Compound	Symmetry	Case	Theory	ΔEQ(Au) [mm/s]	Principal component of the electric field gradient at the gold site [×10²¹ V/m²]	EFG asymmetry (Au)
AuCu2GeS4	I-42m	Mössbauer hyperfine parameters of 197Au	DFT (r2SCAN)	0.86	8.14	0.00
Zn6AuMg2	C2/m	Mössbauer hyperfine parameters of 197Au	DFT (r2SCAN)	2.52	23.5	0.27
Au2CuSr	R-3m	Mössbauer hyperfine parameters of 197Au	DFT (r2SCAN)	2.14	20.1	0.00
Au2La2Ca	P4/mbm	Mössbauer hyperfine parameters of 197Au	DFT (r2SCAN)	2.07	19.2	0.31